Computed values

When LaC₂IO₆ [C2/c, no. 15] is calculated with hybrid DFT (HSE06), the calculated VBM–CBM gap is 4.35 eV.
We ran hybrid DFT (HSE06) on FeZn [Pmma, no. 51] and found that its calculated VBM–CBM gap is 0.00 eV.
When InMoO₄F [C2/m, no. 12] is calculated with hybrid DFT (HSE06), the calculated VBM–CBM gap is 5.47 eV.
When CeBN₂ [P1̄, no. 2] is calculated with hybrid DFT (HSE06), the calculated VBM–CBM gap is 2.13 eV.
We ran hybrid DFT (HSE06) on SrMn(PO₄)₂ [C2/m, no. 12] and found that its calculated VBM–CBM gap is 3.31 eV.
When La9ScMg2 [P4/mmm] is calculated with DFT (r2SCAN), the calculated VBM–CBM gap is 0.00 eV.
When Sr₃TaN₃ [P6₃/m, no. 176] is calculated with hybrid DFT (HSE06), the calculated VBM–CBM gap is 1.47 eV.
We ran hybrid DFT (HSE06) on NiV2Te4 [C2/m] and found that its calculated VBM–CBM gap is 0.00 eV.